Simulation summary

Calculations on triclinic InTi₈Si₁₅O₄₇F (P1, #1) with r2SCANh yield a volume of 12 Å³ per atom. In the lab, Ca3(PO4)2 (P21/c) shows a density of 2.86 g/cm³ (α). In the lab, Ca3(PO4)2 (phase not stated) shows a cohesive energy of 7278 kJ/mol (298.15 K, enthalpy of atomisation at 298 K). Calculations on monoclinic Ca₃(PO₄)₂ (P2₁/c, #14) with DFT-r2SCAN yield a density of 2.72 g/cm³, an energy above competing phases of 28 meV/atom and a cohesive energy of 5.86 eV/atom. Calculations on the (011̄5) surface of rhombohedral RbFe(CO₃)₂ (R3, #146) with r2SCAN+U+rVV10 yield a surface energy of 0.4 J/m². With DFT-r2SCAN, we obtain for hexagonal CsBa₃La₄Au₁₂Zn₄ (P6/mmm, #191) a bulk modulus of 54 GPa.